Computed values

Task: estimate the r2SCAN meta-GGA result for the V-Cr-Al compound VCr3Al2 (P-3m1).
Answer: shear modulus 104 GPa and Young's modulus 243 GPa

Q: What does r2SCAN+U give for La2FeVO6 (lanthanum iron vanadium oxide) (P-1)?
A: The shear modulus is 55 GPa and the Young's modulus is 149 GPa.

Q: What does r2SCAN+U give for Li2Cu3O4 (lithium copper oxide) (C2/m)?
A: The shear modulus is 47 GPa and the Young's modulus is 127 GPa.

Task: estimate the r2SCAN meta-GGA result for MnCoRhSb (manganese cobalt rhodium antimonide) (F-43m).
Answer: shear modulus 71 GPa and Young's modulus 187 GPa

Q: What does r2SCAN meta-GGA give for Sc8MnRh7 (Pm-3m)?
A: The shear modulus is 56 GPa and the Young's modulus is 148 GPa.

Task: estimate the r2SCAN+rVV10 result for NH4Mo2F13 (P1).
Answer: shear modulus 6 GPa and Young's modulus 17 GPa

Q: What does r2SCAN+U give for TaWO5 (P21/c)?
A: The shear modulus is 76 GPa and the Young's modulus is 192 GPa.

Q: What does r2SCAN+U+rVV10 give for CuCoGeO4 (Imma)?
A: The shear modulus is 70 GPa and the Young's modulus is 186 GPa.